scandium nickel silicide (Sc2Ni2Si) (space group C2/c, monoclinic) | r2SCAN meta-GGA | Drude plasma frequency 2.82 eV | root mean square (RMS) electron velocity on the Fermi surface 2.75 ×10⁵ m/s | ρλ 19.0 ×10⁻¹⁶ Ω m² | plasma frequency along the direction where it is lowest 2.22 eV | highest plasma frequency ω_p in any direction 3.21 eV | best-axis ρλ 15.7 ×10⁻¹⁶ Ω m²
MgRh4Ga3 (space group Pmmm) | r2SCAN meta-GGA | Drude plasma frequency 4.46 eV | root mean square (RMS) electron velocity on the Fermi surface 7.46 ×10⁵ m/s | ρλ 22.4 ×10⁻¹⁶ Ω m² | plasma frequency along the direction where it is lowest 4.26 eV | highest plasma frequency ω_p in any direction 4.59 eV | best-axis ρλ 20.9 ×10⁻¹⁶ Ω m²
Sr-Mg-Pd-Sn compound SrMg2Pd2Sn2 (space group R-3m, rhombohedral) | r2SCAN meta-GGA | Drude plasma frequency 4.43 eV | root mean square (RMS) electron velocity on the Fermi surface 6.56 ×10⁵ m/s | ρλ 17.4 ×10⁻¹⁶ Ω m² | plasma frequency along the direction where it is lowest 1.95 eV | highest plasma frequency ω_p in any direction 5.24 eV | best-axis ρλ 12.6 ×10⁻¹⁶ Ω m²
rhodium germanide (Rh7Ge) (space group Fm-3m, cubic) | r2SCAN meta-GGA | Drude plasma frequency 6.49 eV | root mean square (RMS) electron velocity on the Fermi surface 4.87 ×10⁵ m/s | ρλ 5.97 ×10⁻¹⁶ Ω m²
strontium cobalt scandium oxide (Sr2CoScO6) (space group C2/m, monoclinic) | r2SCAN+U | Drude plasma frequency 1.39 eV | root mean square (RMS) electron velocity on the Fermi surface 1.84 ×10⁵ m/s | ρλ 50.6 ×10⁻¹⁶ Ω m² | plasma frequency along the direction where it is lowest 1.25 eV | highest plasma frequency ω_p in any direction 1.46 eV | best-axis ρλ 46.6 ×10⁻¹⁶ Ω m²
Li-Mg-Au compound Li5MgAu6 (space group P2/m, monoclinic) | r2SCAN meta-GGA | Drude plasma frequency 7.16 eV | root mean square (RMS) electron velocity on the Fermi surface 11.0 ×10⁵ m/s | ρλ 11.2 ×10⁻¹⁶ Ω m² | plasma frequency along the direction where it is lowest 6.97 eV | highest plasma frequency ω_p in any direction 7.40 eV | best-axis ρλ 10.6 ×10⁻¹⁶ Ω m²
Cu-Ga compound Cu3Ga (space group P63/mmc, hexagonal) | r2SCAN meta-GGA | Drude plasma frequency 8.08 eV | root mean square (RMS) electron velocity on the Fermi surface 10.1 ×10⁵ m/s | ρλ 8.06 ×10⁻¹⁶ Ω m² | plasma frequency along the direction where it is lowest 7.60 eV | highest plasma frequency ω_p in any direction 8.97 eV | best-axis ρλ 6.69 ×10⁻¹⁶ Ω m²
ytterbium iron germanide (YbFe6Ge6) (space group P6/mmm, hexagonal) | r2SCAN meta-GGA | Drude plasma frequency 1.63 eV | root mean square (RMS) electron velocity on the Fermi surface 2.41 ×10⁵ m/s | ρλ 46.0 ×10⁻¹⁶ Ω m² | plasma frequency along the direction where it is lowest 1.52 eV | highest plasma frequency ω_p in any direction 1.68 eV | best-axis ρλ 45.0 ×10⁻¹⁶ Ω m²
Mn-Fe-Zn compound MnFeZn2 (space group I4/mmm, tetragonal) | r2SCAN meta-GGA | Drude plasma frequency 6.24 eV | root mean square (RMS) electron velocity on the Fermi surface 6.23 ×10⁵ m/s | ρλ 9.43 ×10⁻¹⁶ Ω m² | plasma frequency along the direction where it is lowest 5.78 eV | highest plasma frequency ω_p in any direction 7.08 eV | best-axis ρλ 8.74 ×10⁻¹⁶ Ω m²
rubidium platinum osmium oxide (RbPtOsO6) (space group Imma, orthorhombic) | r2SCAN meta-GGA | Drude plasma frequency 2.15 eV | root mean square (RMS) electron velocity on the Fermi surface 2.57 ×10⁵ m/s | ρλ 29.5 ×10⁻¹⁶ Ω m² | plasma frequency along the direction where it is lowest 1.50 eV | highest plasma frequency ω_p in any direction 2.72 eV | best-axis ρλ 17.7 ×10⁻¹⁶ Ω m²
La-Sc-Au-Ga compound LaScAu2Ga2 (space group P-3m1, trigonal) | r2SCAN meta-GGA | Drude plasma frequency 3.81 eV | root mean square (RMS) electron velocity on the Fermi surface 5.98 ×10⁵ m/s | ρλ 21.6 ×10⁻¹⁶ Ω m² | plasma frequency along the direction where it is lowest 3.23 eV | highest plasma frequency ω_p in any direction 4.07 eV | best-axis ρλ 20.3 ×10⁻¹⁶ Ω m²
Sc-Zr-Pt compound Sc2ZrPt (space group Cmcm, orthorhombic) | r2SCAN meta-GGA | Drude plasma frequency 2.78 eV | root mean square (RMS) electron velocity on the Fermi surface 2.36 ×10⁵ m/s | ρλ 16.4 ×10⁻¹⁶ Ω m² | plasma frequency along the direction where it is lowest 1.94 eV | highest plasma frequency ω_p in any direction 3.72 eV | best-axis ρλ 9.92 ×10⁻¹⁶ Ω m²